We ran PET-OMat-S (machine-learned potential) on a neutral Au vacancy in Pd6Au2Ag [C2/m] (36-atom cell, from the pure elements) and found that its energy of formation is 1.49 eV.

When a neutral tin self-interstitial in Sn$_{2}$Ge$_{6}$SeTe$_{7}$ [No. 1] (32-atom supercell, referenced to the pure elements) is calculated with vdW-DF (remark: doubtful: it includes the strain energy of another functional's geometry), the energy of formation is 3.74 eV.